DFT results

compound  symmetry  system  functional  remark  ΔE$_{f}$ [eV]
LaYRu$_{2}$Zn  Imm2, no. 44  neutral yttrium-on-zinc antisite defect, 30-atom cell, from the pure elements  r²SCAN+SOC  doubtful: it includes the strain energy of another functional's geometry  0.51
Zn$_{3}$GaAlN$_{4}$  Cc, no. 9  neutral vacancy on the gallium sublattice, 36-atom cell, from the pure elements  r2SCAN meta-GGA  -  6.31
Zr$_{2}$GaN  P6$_{3}$/mmc, no. 194  neutral vacancy on the gallium sublattice, 32-atom cell, from the pure elements  r²SCAN+SOC  doubtful  2.71
In$_{4}$N$_{2}$PAs  P3m1, no. 156  neutral vacancy on the indium sublattice (next to 4 N), 32-atom cell, from the pure elements  DFT (PBEsol)  -  4.11